First-principles data

We ran PBEsol on Ga3AlP3Sb (Amm2) (on the lattice of Ga3AlAs3Sb) and found that its lowest zone-center optical phonon frequency (negative if imaginary) is 56.70 cm^-1.
We ran r2SCAN on CrFeCoGe (No. 216) (remark: doubtful: the cells may be in different spin or electronic states, so their differences needn't come from the stated change) and found that its formation energy per atom is 0.09 eV atom⁻¹.
We ran PBEsol on Sr3CaN2Br2 (No. 6) and found that its polycrystalline shear wave velocity is 2.650 km s⁻¹ and its ΘD (elastic) is 308.4 K.
When elemental nitrogen (N) (No. 2) (pressurized to 2 GPa) is calculated with PET-MAD-S 1.6+D3(BJ) (machine-learned potential) (remark: doubtful: it relaxed to a cell whose proportions differ from the given one's by over 8%), the mean atomic volume is 16.5 Å^3/atom.
When Sn5Ge4Pb3 (No. 156) is calculated with SCAN+rVV10, the mean atomic volume is 31.6 Å^3/atom.
We ran evGW0@r2SCAN on MgZn2As2 (P-3m1) and found that its calculated direct band gap is 1.611 eV.
When CaSc3N (No. 221) is calculated with PBEsol (remark: without LO-TO splitting), the ω_max(Γ) is 313 cm^-1.
When Nb7Cu (No. 123) is calculated with optB88-vdW (remark: doubtful: the average over energy may be far from the value at the Fermi level itself, and can even change the other way), the density of states N(E) averaged over approximately EF ± 0.2 eV is 1.038 states/eV per atom.
When SrCaSb (No. 139) (pressurized to 6 GPa) is calculated with MACE-MPA-0+D3(BJ) (machine-learned potential) (remark: without LO-TO splitting), the ω_max(Γ) is 247 cm^-1.
We ran SevenNet-0 (machine-learned potential) on InGa3Sb2As2 (Pmm2) and found that its incompressibility is 45 GPa.
When SnO2 (I-4) is calculated with PBEsol, the formation energy per atom is -1.31 eV atom⁻¹. Experiment gives SnO2 (tetragonal, P42/mnm) a formation enthalpy of -577.6 kJ/mol (298.15 K).
We ran r2SCAN on TiZrAg (No. 107) and found that its mean atomic volume is 19.1 Å^3/atom.